Computed values

- a-Si4O5N2, one Kr atom, at one cell's bottleneck, in a ring of 6 Si, 1 N and 5 O atoms, centred 1.96 Å from the nearest atom of the undisturbed glass, closest contact Kr to O 2.61 Å: r2SCAN on r2SCAN+rVV10 geometries (remark: not checked against measurements; a learned potential made the glass) barrier to permeation (highest point of the easiest path through the glass, relative to the free gas) 3.37 eV, barrier to diffusion (highest point of the easiest path through the glass, relative to the lowest site) 3.37 eV
- MoCl5 adsorbate on a distorted, bare cubic TaN(100) slab, coverage 0.65 per nm², intact: vdW-DF2 (remark: the same calculation in r2SCAN+rVV10 missed its lab check; the thin slab distorts; the surface is metastable, as it has a lower form) adsorption energy (negative if bound) -6.16 eV
- Cl/Pt(111) with 11.2 Cl atoms nm⁻² adsorbed on the originally clean surface, 0.80 nm² cell: rev-vdW-DF2//r2SCAN+rVV10 (remark: a rebuilt layer, which a real surface needn't reach; r2SCAN+rVV10 missed its lab check on level shifts; r2SCAN+rVV10's magnetism here may be an artefact) work function 7.01 eV, change in work function from the unmodified surface 1.08 eV
- gas-phase reaction Zr(N(CH3)2)4 + SiH3OH → Zr(N(CH3)2)3(OSiH3) + HN(CH3)2, second reactant: a molecular model of a lone silanol, in its smallest model; surface modeled: silica: ωB97M-V//ωB97X-D3(BJ) (remark: not checked against measurements) reaction enthalpy at 298 K -97.3 kJ/mol, Gibbs energy of reaction at 100 °C and 1 bar -101.6 kJ/mol, Gibbs energy of reaction at 200 °C and 1 bar -102.4 kJ/mol, Gibbs energy of reaction at 300 °C and 1 bar -103.0 kJ/mol, Gibbs energy of reaction at 400 °C and 1 bar -103.4 kJ/mol